{"formula": "gas-phase dissociative ionization e⁻ + SeH(OEt) → SeH + OEt⁺ (rearranged) + 2 e⁻", "xc": "r²SCAN-D4//ωB97X-D3(BJ)", "remark": "not checked against measurements", "thermochemical threshold at 0 K [eV]": 8.40}
{"formula": "In(HCO3)(OH)(H2O)4⁺ (aq)", "case": "octahedral, singlet, ligand bound by 1 O, protonated at O; ligand, in any protonation state: carbonate", "xc": "ωB97M-V/SMD//B3LYP-D4 with 12 explicit outer waters", "total IAO charge on the outer water molecules [e]": 0.39}
{"formula": "fluorine substituting for oxygen in amorphous indium zinc oxide with In:Zn = 1:2", "case": "at an O site originally bonded to Zn at 1.88 Å, In at 2.03 Å, In at 2.05 Å", "xc": "DD-PBE0", "remark": "a learned potential made the glass; not checked against measurements; one site in one model", "Ec − ε(-/+) [eV]": -0.15}
{"formula": "tetragonal TiO2(100) surface", "sg": "P42/mnm", "case": "rutile-type structure, 18.4 Å slab, relaxed in the 1×1 cell, cut between atomic planes 0.50 Å apart, with O outermost on both sides", "xc": "DFT (r2SCAN)", "remark": "may be a surface state", "ionisation potential (vacuum level minus highest occupied level) [eV]": 7.82}
{"formula": "wurtzite AlN with Sc on 41.7% of the cation sites", "case": "(0001) film at -1% biaxial strain, one quasi-random Al28Sc20N48 cell, lowest unconstrained path found for polarization reversal in 48 formula units", "xc": "DFT (r2SCAN)", "remark": "not checked against measurements", "barrier height for polarization switching [meV per formula unit]": 58.9}
{"formula": "gas-phase reaction Si(CH3)3(N(C(CH3)(NCH3))(CH3)) → HMe-amd + Si(CH2)(CH3)2", "case": "HMe-amd: N,N'-dimethylacetamidine", "xc": "ωB97M-V//PBE0-D3(BJ)", "remark": "this method missed its lab check on main-group barriers", "enthalpy of activation at 298 K for a single step [kJ mol⁻¹]": 267.4}
{"formula": "Mo(110) with one Mo atom 2.1 Å below the surface replaced by Sn", "xc": "RPBE on rescaled rev-vdW-DF2 geometries", "remark": "the same calculation in rev-vdW-DF2 missed its lab check on pure metals", "substitution energy E_sub (Sn from solid α-Sn, Mo to solid Mo) [eV]": 1.00, "energy of the impurity at this site relative to the same kind of site 4.4 Å deep (negative means more stable here) [eV]": 0.24}
{"formula": "tetragonal LaOs4B4", "sg": "P42/n", "xc": "DFT (r2SCAN)", "a [Å]": 7.640, "unit cell dimension c [Å]": 3.985, "observed": "a = 7.611, c = 3.998 Å (NdCo4B4 type, X-ray diffraction)"}
{"formula": "Al on Ga's site in free-standing monolayer GaTe", "xc": "dielectric-dependent range-separated hybrid r²SCAN", "remark": "the defect holds the carrier little better than the perfect sheet does; such values missed their lab check", "ε(0/+) − Ev [eV]": 0.06, "Ec − ε(0/+) [eV]": 2.78, "(+1/0) charge transition level relative to the vacuum level [eV]": -6.03}
{"formula": "nitrogen substituting for oxygen in amorphous gallium zinc oxide with Ga:Zn = 2:1", "case": "at an O site originally bonded to Ga at 1.81 Å, Ga at 1.88 Å, Zn at 1.99 Å", "xc": "HSE06 (relaxed in HSE06)", "remark": "a learned potential made the glass; not checked against measurements, and a related check on crystals missed; the RPA puts such levels lower in energy; one site in one model", "Ec − ε(-/+) [eV]": 1.34}
{"formula": "melt-quenched amorphous InGaZnO4 (quench rate 270 K/ps)", "case": "Ga atom (bonded to 5 O at 1.89 to 2.13 Å), defect-free, quenched sample 5", "xc": "r²SCAN with semicore states", "remark": "such values missed their lab check; a learned potential made the glass", "⁷¹Ga quadrupole coupling C_Q (eQV_zz/h) [MHz]": -23.6}
{"formula": "bare Cu(111)", "case": "MoO2Cl2 adsorbed on a full inhibitor layer of butylphosphonic acid (bound by BuPO3H2 → PC4H10O3* + ½ H2; 5.4 per nm²), less one molecule per cell,, 1.48 nm² cell", "xc": "transition-state theory on r²SCAN+rVV10", "remark": "not checked against measurements; the reference layer relaxed to a lower form; with estimated vibrations", "log10(k_des/s⁻¹) for molecular desorption at 250 °C": 12.5}